First-principles data

[ωB97M-V//ωB97X-D3(BJ)] loss of NH2⁺ from gaseous SnCl(NH2)⁺ to leave neutral SnCl (remark: not checked against measurements): energy of dissociation at 0 K = 5.32 eV
[ωB97M-V//ωB97X-D3(BJ)] gas-phase dissociation Zr(NEt2)4⁺ → Zr(NEt2)3 + NEt2⁺ (rearranged) (remark: not checked against measurements): energy of dissociation at 0 K = 2.28 eV
[ωB97M-V//ωB97X-D3(BJ)] dissociation of ReO3Cl⁻ into ReO3 and Cl⁻ in the gas phase (remark: not checked against measurements): energy of dissociation at 0 K = 2.58 eV
[ωB97M-V//ωB97X-D3(BJ)] gas-phase dissociation BMe3(AsH3)⁻ (in loosely held pieces) → BMe2(AsH3) + CH3⁻ (remark: not checked against measurements): energy of dissociation at 0 K = 4.28 eV
[ωB97M-V//ωB97X-D3(BJ)] dissociation of gas-phase CFClBr⁺ into CFBr⁺ and Cl (remark: not checked against measurements): energy of dissociation at 0 K = 4.39 eV
[ωB97M-V//ωB97X-D3(BJ)] the gas-phase dissociation Hf(vinyl)Cl3⁻ → Hf(vinyl)Cl2⁻ + Cl (remark: not checked against measurements): energy of dissociation at 0 K = 4.93 eV
[ωB97M-V//ωB97X-D3(BJ)] gas-phase dissociation GaMe2Et⁻ → GaMeEt + CH3⁻ (remark: not checked against measurements; the ion is at best metastable): energy of dissociation at 0 K = 2.99 eV
[ωB97M-V//ωB97X-D3(BJ)] loss of Cl⁺ from gas-phase TaCl4(NSi2H6)⁺ leaving neutral TaCl3(NSi2H6) (remark: not checked against measurements): energy of dissociation at 0 K = 7.45 eV
[ωB97M-V//ωB97X-D3(BJ)] loss of H⁺ from gas-phase Al(O)H⁺ leaving neutral AlO (remark: not checked against measurements): energy of dissociation at 0 K = 6.90 eV
[ωB97M-V//ωB97X-D3(BJ)] gas-phase dissociation GaCl2(OSiMe3)⁺ → GaCl2 + OSiMe3⁺ (rearranged) (remark: not checked against measurements): energy of dissociation at 0 K = 1.05 eV
[ωB97M-V//ωB97X-D3(BJ)] the gas-phase dissociation Ir(CO)(N2)⁻ → Ir(CO)⁻ + N2 (remark: not checked against measurements; unsure, as CCSD(T) disagrees; includes a large, rough spin-orbit shift): energy of dissociation at 0 K = 1.24 eV
[ωB97M-V//ωB97X-D3(BJ)] dissociation of SiOClBr⁻ into SiClBr and O⁻ in the gas phase (remark: not checked against measurements): energy of dissociation at 0 K = 5.73 eV
[ωB97M-V//ωB97X-D3(BJ)] unimolecular gas-phase decomposition of the rearranged MoH2F monocation to MoHF + H⁺ (remark: not checked against measurements): energy of dissociation at 0 K = 7.91 eV
[ωB97M-V//ωB97X-D3(BJ)] gas-phase dissociation InMe3(thf)⁺ → InMe2(thf)⁺ + CH3, thf: tetrahydrofuran (remark: not checked against measurements): energy of dissociation at 0 K = 0.39 eV
[ωB97M-V//ωB97X-D3(BJ)] gas-phase dissociation SnEt2Cl2⁻ → SnEtCl2⁻ + C2H5 (remark: not checked against measurements): energy of dissociation at 0 K = 0.75 eV
[ωB97M-V//ωB97X-D3(BJ)] loss of F⁺ from gas-phase CF2Cl2⁺ leaving neutral CFCl2 (remark: not checked against measurements): energy of dissociation at 0 K = 10.78 eV